{"compound": "monoclinic Ni2ScNbO6", "space_group": "Pc, monoclinic", "method": "r2SCAN+U", "computed minimum direct band gap [eV]": 3.02}
{"compound": "orthorhombic Be4NiO5", "space_group": "Pmn2_1, orthorhombic", "method": "r2SCAN meta-GGA", "computed minimum direct band gap [eV]": 1.61}
{"compound": "orthorhombic FeRuO4", "space_group": "Pnc2, orthorhombic", "method": "HSE06 hybrid DFT", "computed minimum direct band gap [eV]": 1.47}
{"compound": "monoclinic InSi2Sb", "space_group": "P2_1, monoclinic", "method": "r2SCAN+rVV10", "computed minimum direct band gap [eV]": 0.89}
{"compound": "CoSbO2(PO4)", "space_group": "P21/c", "method": "r2SCAN+U+rVV10", "computed minimum direct band gap [eV]": 2.65}
{"compound": "Mg2AsBr", "space_group": "R-3m", "method": "HSE06 hybrid DFT", "computed minimum direct band gap [eV]": 1.66, "density ρ [g/cm³]": 3.69}
{"compound": "orthorhombic CsRbAu2", "space_group": "Amm2, orthorhombic", "method": "HSE06 hybrid DFT", "computed minimum direct band gap [eV]": 0.34, "computed fundamental gap including spin–orbit effects [eV]": 0.25}
{"compound": "monoclinic Sc3AsSe6", "space_group": "C2/m, monoclinic", "method": "r2SCAN+rVV10", "computed minimum direct band gap [eV]": 1.35}
{"compound": "monoclinic GeSeS3", "space_group": "Pc, monoclinic", "method": "r2SCAN+rVV10", "computed minimum direct band gap [eV]": 1.71}
{"compound": "cubic Ca3Al2F12", "space_group": "Ia-3d, cubic", "method": "HSE06 hybrid DFT", "computed minimum direct band gap [eV]": 10.00}
{"compound": "orthorhombic BaPbZr2O6", "space_group": "Pmc2_1, orthorhombic", "method": "HSE06 hybrid DFT", "computed minimum direct band gap [eV]": 5.03}
{"compound": "Ba2OsC2", "space_group": "C2/m", "method": "r2SCAN meta-GGA", "computed minimum direct band gap [eV]": 0.80}
{"compound": "Ba2Sr2MnFeTaWO12", "space_group": "P-4", "method": "HSE06 hybrid DFT", "computed minimum direct band gap [eV]": 1.01}
{"compound": "monoclinic LiInAlSi2N5", "space_group": "P2_1, monoclinic", "method": "HSE06 hybrid DFT", "computed minimum direct band gap [eV]": 4.79, "density ρ [g/cm³]": 4.28, "decomposition energy (negative if stable) [meV/atom]": 34}
{"compound": "rhombohedral BaCN2", "space_group": "R-3c, rhombohedral", "method": "HSE06 hybrid DFT", "computed minimum direct band gap [eV]": 3.27}
{"compound": "Ga3ZrO6", "space_group": "P21/c", "method": "r2SCAN meta-GGA", "computed minimum direct band gap [eV]": 2.93}